compound; case; method; remark; result
a bilayer of α-In2Se3-type In2S3 (fourfold side down) on α-In2Se3-type In2S3 (fourfold side up) in AcBbA BcCaB stacking; sites lettered from the bottom, anions in capitals, doped by two symmetric gates, carriers at 300 K, atoms held fixed, steps are vacuum above minus below, each extrapolated to the plane midway between the outermost atoms; r²SCAN+rVV10; this method missed its lab check; "electrostatic potential step with 3×10¹³ holes per cm² 1.6 mV; electrostatic potential step with 1×10¹³ holes per cm² 4.5 mV; electrostatic potential step with 0.3×10¹³ holes per cm² 9.5 mV; electrostatic potential step with no carriers 19.6 mV; electrostatic potential step with 0.3×10¹³ electrons per cm² 17.5 mV; electrostatic potential step with 1×10¹³ electrons per cm² 13.1 mV"
AbA/CaC/AbA-stacked 3-layer WS2; bottom-up stacking notation, uppercase anions, clamped-ion calculation with symmetric dual-gate doping and 300 K carriers, vacuum potentials extrapolated to the plane halfway between the outermost atoms and taken as top minus bottom; rev-vdW-DF2; the same calculation in r2SCAN+rVV10 missed its lab check; "electrostatic potential step with 3×10¹³ holes per cm² 0.0 mV; electrostatic potential step with 1×10¹³ holes per cm² 0.0 mV; electrostatic potential step with 0.3×10¹³ holes per cm² 0.0 mV; electrostatic potential step with no carriers 0.0 mV; electrostatic potential step with 0.3×10¹³ electrons per cm² 0.0 mV; electrostatic potential step with 1×10¹³ electrons per cm² 0.0 mV"
few-layer WSe2 (N = 4, stacking order AbA BcB AbA BcB); bottom-up stacking notation, uppercase anions, clamped-ion calculation with symmetric dual-gate doping and 300 K carriers, vacuum potentials extrapolated to the plane halfway between the outermost atoms and taken as top minus bottom; DFT-LDA; the same calculation in r2SCAN+rVV10 missed its lab check; "electrostatic potential step with 3×10¹³ holes per cm² -64.2 mV; electrostatic potential step with 1×10¹³ holes per cm² -74.3 mV; electrostatic potential step with 0.3×10¹³ holes per cm² -70.6 mV; electrostatic potential step with no carriers -67.4 mV; electrostatic potential step with 0.3×10¹³ electrons per cm² -68.0 mV; electrostatic potential step with 1×10¹³ electrons per cm² -66.0 mV"
a bilayer of WSSe (Se-W-S from the bottom) on WSSe (S-W-Se from the bottom) in AbA BcB stacking; sites lettered from the bottom, anions in capitals, doped by two symmetric gates, carriers at 300 K, atoms held fixed, steps are vacuum above minus below, each extrapolated to the plane midway between the outermost atoms; rev-vdW-DF2; the same calculation in r2SCAN+rVV10 missed its lab check; "electrostatic potential step with 3×10¹³ holes per cm² -17.9 mV; electrostatic potential step with 1×10¹³ holes per cm² -29.8 mV; electrostatic potential step with 0.3×10¹³ holes per cm² -36.0 mV; electrostatic potential step with no carriers -39.3 mV; electrostatic potential step with 0.3×10¹³ electrons per cm² -36.1 mV; electrostatic potential step with 1×10¹³ electrons per cm² -29.3 mV"
3-layer stack of BN in Ab Bc Ca stacking; bottom-up stacking notation, uppercase anions, clamped-ion calculation with symmetric dual-gate doping and 300 K carriers, vacuum potentials extrapolated to the plane halfway between the outermost atoms and taken as top minus bottom; rev-vdW-DF2; the same calculation in r2SCAN+rVV10 missed its lab check; "electrostatic potential step with 3×10¹³ holes per cm² 22.7 mV; electrostatic potential step with 1×10¹³ holes per cm² 109.6 mV; electrostatic potential step with 0.3×10¹³ holes per cm² 216.3 mV; electrostatic potential step with no carriers 273.9 mV"
few-layer MoS2 (N = 4, stacking order AbA BcB AbA BcB); bottom-up stacking notation, uppercase anions, clamped-ion calculation with symmetric dual-gate doping and 300 K carriers, vacuum potentials extrapolated to the plane halfway between the outermost atoms and taken as top minus bottom; r²SCAN+rVV10; this method missed its lab check; "electrostatic potential step with 3×10¹³ holes per cm² -48.9 mV; electrostatic potential step with 1×10¹³ holes per cm² -58.5 mV; electrostatic potential step with 0.3×10¹³ holes per cm² -56.7 mV; electrostatic potential step with no carriers -54.4 mV; electrostatic potential step with 0.3×10¹³ electrons per cm² -41.7 mV; electrostatic potential step with 1×10¹³ electrons per cm² -24.9 mV"
MoSe2 (4 layers, stacked AbA BcB CaC AbA); bottom-up stacking notation, uppercase anions, clamped-ion calculation with symmetric dual-gate doping and 300 K carriers, vacuum potentials extrapolated to the plane halfway between the outermost atoms and taken as top minus bottom; rev-vdW-DF2 with spin-orbit coupling; the same calculation in r2SCAN+rVV10 missed its lab check; "electrostatic potential step with 3×10¹³ holes per cm² -50.9 mV; electrostatic potential step with 1×10¹³ holes per cm² -110.7 mV; electrostatic potential step with 0.3×10¹³ holes per cm² -146.5 mV; electrostatic potential step with no carriers -165.0 mV; electrostatic potential step with 0.3×10¹³ electrons per cm² -145.8 mV; electrostatic potential step with 1×10¹³ electrons per cm² -108.0 mV"
3-layer stack of H-MoTe2 in AbA BcB AbA stacking; bottom-up stacking notation, uppercase anions, clamped-ion calculation with symmetric dual-gate doping and 300 K carriers, vacuum potentials extrapolated to the plane halfway between the outermost atoms and taken as top minus bottom; rev-vdW-DF2 with spin-orbit coupling; the same calculation in r2SCAN+rVV10 missed its lab check; "electrostatic potential step with 3×10¹³ holes per cm² 0.0 mV; electrostatic potential step with 1×10¹³ holes per cm² 0.0 mV; electrostatic potential step with 0.3×10¹³ holes per cm² 0.0 mV; electrostatic potential step with no carriers 0.0 mV; electrostatic potential step with 0.3×10¹³ electrons per cm² 0.0 mV; electrostatic potential step with 1×10¹³ electrons per cm² 0.0 mV"